Calculated properties

[r2SCAN+rVV10] Ba1 Np1 S6 U1 (P-31c, #163), Np-237 Mossbauer data: Np isomer shift δ (vs. NpAl2) = -4 mm/s